Calculated properties

Formula, Functional, Computed energy gap [eV], expt.
InP (indium phosphide), PBE0@PBE, 1.69, band gap = 1.35 eV (cubic (-43m))